HfSi (space group Pnma) (0.2 at.% excess Si) was studied in r2SCAN + dilute-defect thermodynamics (remark: this method missed its lab check on diffusion in compounds; a lower path may exist), where its effective activation energy for diffusion along b via the Si antisite-vacancy pair at 300 °C (formation + migration) equals 3.10 eV and its E$_{a}$^eff (Hf_i, b axis, 300 °C), formation + migration equals 11.52 eV. cubic RuSi (space group Pm-3m, cubic) (Si excess of 0.2 at.%) was studied in PBEsol + dilute-defect thermodynamics (remark: the same calculation in r2SCAN missed its lab check on diffusion in compounds; may depend on the cell's size), where its effective activation energy for diffusion via the Si antisite-vacancy pair at 300 °C (formation + migration) equals 3.72 eV. Within r2SCAN + dilute-defect thermodynamics, orthorhombic TiSi (space group Pnma, orthorhombic) (Ti excess of 0.2 at.%) (remark: this method missed its lab check on diffusion in compounds; a lower path may exist) is found to have an E$_{a}$ = E$_{f}$ + E$_{m}$ for diffusion along [100] mediated by Si antisite-vacancy pairs at 300 °C, effective value of 13.92 eV.